Zr2SnN (R3m, No. 160) by PBEsol => bulk modulus B 153 GPa
Sc6Ga2C (Fm-3m, No. 225) by r2SCAN => bulk modulus B 80 GPa
Ca2MoCuN2 (Pmmm, No. 47) by PET-OMat-S (machine-learned potential) => bulk modulus B 82 GPa
In2AlNAs2 (P3m1, No. 156) by PET-MAD-S 1.6 (machine-learned potential) => bulk modulus B 76 GPa
Mg6HgS6Se (R3m, No. 160) by PBEsol => bulk modulus B 56 GPa
GaAlSTe2 (Cc) by PBEsol => bulk modulus B 25 GPa
VMoAs2 (P-3m1) by HSE06 => bulk modulus B 189 GPa
K4PdPtS4 (Cm) by PET-OMAD-S (machine-learned potential) => bulk modulus B 35 GPa